| Formula | Space group | System | observed | Theory | Result |
|---|---|---|---|---|---|
| IrTi2Si2 | P4/mbm, no. 127 | - | - | r2SCAN | enthalpy of formation -0.97 eV atom⁻¹ |
| HgNO2 | P21/c, no. 14 | at 1.5 gigapascals | - | r²SCAN+D3(BJ) | cell volume per atom 15.5 Å³ per atom |
| rhombohedral AlLaO3 | - | - | formation enthalpy = -3588 kJ/mol for La2Al2O6 (298 K) | r2SCAN | enthalpy of formation -3.62 eV atom⁻¹ |
| Pt2TaMg | P4/mmm, no. 123 | - | - | HSEsol | mean density of states in a window of roughly ±0.4 eV centred on E_F 0.288 states/eV per atom |
| Al2Cs2Sb2S | C2/m, no. 12 | - | - | r2SCAN | average nearest-neighbor distance at the 3-coordinate Sb site 2.723 angstrom |
| BeMnGeSiAs4 | I-4, no. 82 | - | - | r2SCAN | enthalpy of formation -0.21 eV atom⁻¹ |
| Cr5W3 | P4/mmm, no. 123 | - | - | HISS+SOC | computed band-gap energy 0.00 eV |
| CuRuHfSi2 | I-4m2, no. 119 | ε_biax = +0.75% in the (001) plane | - | TM | cell volume per atom 14.4 Å³ per atom |